compound & symmetry & system & functional & remark & Eb (positive if bound) [eV] \\
\hline
Mo & Im-3m & Cl_Mo-H_i pair, 108-site cell, 2.17 Å separation, no common host neighbours, H with 3 Mo neighbours & PBEsol on rescaled r2SCAN geometries & not checked against measurements & 0.440 \\